First-principles data

L10 NiPt, spin-unpolarized by PBE -> volume 13.3 Å³ per atom
cubic perovskite O3PbSn (Pm-3m, #221) by PET-MAD-S 1.6 (machine-learned potential) (remark: without LO-TO splitting) -> highest-frequency Γ mode without LO–TO splitting 678 cm⁻¹